Calculated properties

r2SCAN gives an In atom (neighbours O at 2.07, 2.09, 2.20, 2.22 and 2.32 Å; nearest metal Zn at 2.82 Å; 5.71 Å from the defect) at an O vacancy holding one H (charge 0; as H on metal; the missing O was bonded to 1 In, 1 Ga and 1 Zn; nearest metals Zn at 2.1 Å, Ga at 2.2 Å, In at 2.3 Å, Zn at 2.8 Å and In at 3.0 Å) in amorphous InGaZnO4 of low density (5.24 g/cm³) (remark: not checked against measurements; a learned potential made the glass; this method's Ga and In couplings were 30 to 70% too small in two measured radicals; the isotropic part lacks core polarization; this form is never the stable one in HSE06) a ¹¹⁵In hyperfine tensor average (Axx + Ayy + Azz)/3 of 59.7 MHz, a weakest principal hyperfine coupling to the indium-115 nucleus of 59.2 MHz, a second-strongest principal hyperfine coupling to the indium-115 nucleus of 59.4 MHz and an A_max(¹¹⁵In) (hyperfine principal value of largest magnitude) of 60.5 MHz.
LAK on r2SCAN geometries gives an In atom (neighbours O at 2.10, 2.12, 2.15, 2.17, 2.20 and 2.37 Å; nearest metal Zn at 2.89 Å; 5.36 Å from the defect) at an O vacancy holding one H (charge 0; as H on metal; the missing O was bonded to 2 In and 1 Ga; nearest metals Zn at 1.7 Å, Ga at 1.9 Å, In at 2.4 Å, In at 2.5 Å and In at 3.8 Å) in non-crystalline In–Ga–Zn oxide with [In]:[Ga]:[Zn] = 1:2:1 (remark: not checked against measurements; a learned potential made the glass; it may ionize in a larger cell; the isotropic part lacks core polarization; this form is never the stable one in HSE06) a ¹¹⁵In hyperfine tensor average (Axx + Ayy + Azz)/3 of 164 MHz, a weakest principal hyperfine coupling to the indium-115 nucleus of 159 MHz, a second-strongest principal hyperfine coupling to the indium-115 nucleus of 160 MHz and an A_max(¹¹⁵In) (hyperfine principal value of largest magnitude) of 173 MHz.
HSE06 on r2SCAN geometries predicts that an In atom (neighbours O at 2.05, 2.13, 2.14 and 2.17 Å; H at 1.85 and 2.41 Å; nearest metal Zn at 3.17 Å; 1.85 Å from the defect) at an O vacancy holding two H (charge +1; as two H on metals; the missing O was bonded to 3 In and 1 Zn; nearest metals In at 2.2 Å, In at 2.2 Å, In at 2.5 Å, Zn at 2.6 Å and In at 3.3 Å) in amorphous In-Zn-O with In:Zn = 2:1 (remark: a learned potential made the glass; the structure isn't a minimum in HSE06; this method's Ga and In couplings were 30 to 70% too small in two measured radicals; the isotropic part lacks core polarization; this form is never the stable one in HSE06) has a ¹¹⁵In hyperfine tensor average (Axx + Ayy + Azz)/3 of -114 MHz, a weakest principal hyperfine coupling to the indium-115 nucleus of -109 MHz, a second-strongest principal hyperfine coupling to the indium-115 nucleus of -115 MHz and an A_max(¹¹⁵In) (hyperfine principal value of largest magnitude) of -118 MHz.
LAK on r2SCAN geometries predicts that an In atom (neighbours O at 2.03, 2.12, 2.13, 2.18 and 2.29 Å; nearest metal Ga at 3.13 Å; 4.57 Å from the defect) at an O vacancy holding one H (charge 0; as H on metal; the missing O was bonded to 2 In and 1 Ga; nearest metals Ga at 1.9 Å, In at 2.0 Å, In at 2.3 Å, Ga at 3.3 Å and Zn at 3.4 Å) in amorphous In-Ga-Zn oxide (In:Ga:Zn = 3:2:1) (remark: not checked against measurements; a learned potential made the glass; it may ionize in a larger cell; the isotropic part lacks core polarization; this form is never the stable one in HSE06) has a ¹¹⁵In hyperfine tensor average (Axx + Ayy + Azz)/3 of 87.0 MHz, a weakest principal hyperfine coupling to the indium-115 nucleus of 84.0 MHz, a second-strongest principal hyperfine coupling to the indium-115 nucleus of 84.0 MHz and an A_max(¹¹⁵In) (hyperfine principal value of largest magnitude) of 93.0 MHz.
HSE06 on r2SCAN geometries predicts that an In atom (neighbours O at 2.11, 2.16, 2.16, 2.22, 2.26 and 2.28 Å; nearest metal Zn at 2.97 Å; 5.42 Å from the defect) at an O vacancy (charge +1; the missing O was bonded to 1 In and 2 Zn; nearest metals Zn at 1.7 Å, Zn at 2.0 Å, In at 2.4 Å, In at 3.4 Å and Zn at 3.6 Å) in amorphous In-Zn oxide (In:Zn = 1:1) (remark: not checked against measurements; a learned potential made the glass; the structure isn't a minimum in HSE06; it may ionize in a larger cell; this method's Ga and In couplings were 30 to 70% too small in two measured radicals; the isotropic part lacks core polarization; this form is never the stable one in HSE06) has a ¹¹⁵In hyperfine tensor average (Axx + Ayy + Azz)/3 of 49.4 MHz, a weakest principal hyperfine coupling to the indium-115 nucleus of 47.7 MHz, a second-strongest principal hyperfine coupling to the indium-115 nucleus of 47.9 MHz and an A_max(¹¹⁵In) (hyperfine principal value of largest magnitude) of 52.6 MHz.
r2SCAN predicts that an In atom (neighbours O at 2.06, 2.07, 2.10 and 2.12 Å; nearest metal Ga at 3.18 Å; 2.13 Å from the defect) at an O vacancy (charge +1; the missing O was bonded to 2 In and 1 Ga; nearest metals Ga at 2.0 Å, In at 2.1 Å, In at 2.2 Å, Ga at 3.7 Å and In at 3.7 Å) in amorphous In-Ga-O with In:Ga = 1:1 (remark: not checked against measurements; a learned potential made the glass; this method's Ga and In couplings were 30 to 70% too small in two measured radicals; the isotropic part lacks core polarization; this form is never the stable one in HSE06) has a ¹¹⁵In hyperfine tensor average (Axx + Ayy + Azz)/3 of 949 MHz, a weakest principal hyperfine coupling to the indium-115 nucleus of 922 MHz, a second-strongest principal hyperfine coupling to the indium-115 nucleus of 927 MHz and an A_max(¹¹⁵In) (hyperfine principal value of largest magnitude) of 998 MHz.
LAK on r2SCAN geometries predicts that an In atom (neighbours O at 2.09, 2.09, 2.09, 2.16 and 2.29 Å; nearest metal In at 3.22 Å; 3.16 Å from the defect) at an O vacancy holding one H (charge 0; as H on metal; the missing O was bonded to 1 In and 2 Zn; nearest metals Zn at 1.8 Å, Zn at 2.0 Å, In at 2.1 Å, In at 3.2 Å and Zn at 3.3 Å) in amorphous In-Zn oxide (In:Zn = 1:2) (remark: not checked against measurements; a learned potential made the glass; it may ionize in a larger cell; the isotropic part lacks core polarization; this form is never the stable one in HSE06) has a ¹¹⁵In hyperfine tensor average (Axx + Ayy + Azz)/3 of 123 MHz, a weakest principal hyperfine coupling to the indium-115 nucleus of 120 MHz, a second-strongest principal hyperfine coupling to the indium-115 nucleus of 120 MHz and an A_max(¹¹⁵In) (hyperfine principal value of largest magnitude) of 129 MHz.
LAK on r2SCAN geometries gives an In atom (neighbours O at 2.03, 2.10, 2.14, 2.24 and 2.35 Å; nearest metal In at 2.83 Å; 2.26 Å from the defect) at an O vacancy (charge +1; the missing O was bonded to 3 In; nearest metals In at 1.8 Å, In at 2.3 Å, In at 2.7 Å, In at 3.8 Å and In at 3.9 Å) in non-crystalline In–Ga–Zn oxide with [In]:[Ga]:[Zn] = 4:1:1 (remark: not checked against measurements; a learned potential made the glass; it may ionize in a larger cell; the isotropic part lacks core polarization; this form is never the stable one in HSE06) a ¹¹⁵In hyperfine tensor average (Axx + Ayy + Azz)/3 of 1195 MHz, a weakest principal hyperfine coupling to the indium-115 nucleus of 1156 MHz, a second-strongest principal hyperfine coupling to the indium-115 nucleus of 1157 MHz and an A_max(¹¹⁵In) (hyperfine principal value of largest magnitude) of 1273 MHz.
HSE06 on r2SCAN geometries predicts that an In atom (neighbours O at 2.09, 2.12, 2.16, 2.19 and 2.29 Å; nearest metal Ga at 3.05 Å; 5.21 Å from the defect) at an O vacancy holding one H (charge 0; as H on metal; the missing O was bonded to 3 Ga; nearest metals Ga at 1.8 Å, Ga at 2.0 Å, Ga at 2.7 Å, Ga at 3.1 Å and Ga at 3.4 Å) in amorphous In-Ga oxide (In:Ga = 1:5) (remark: not checked against measurements; a learned potential made the glass; this method's Ga and In couplings were 30 to 70% too small in two measured radicals; the isotropic part lacks core polarization; this form is never the stable one in HSE06) has a ¹¹⁵In hyperfine tensor average (Axx + Ayy + Azz)/3 of 63.9 MHz, a weakest principal hyperfine coupling to the indium-115 nucleus of 62.8 MHz, a second-strongest principal hyperfine coupling to the indium-115 nucleus of 63.4 MHz and an A_max(¹¹⁵In) (hyperfine principal value of largest magnitude) of 65.5 MHz.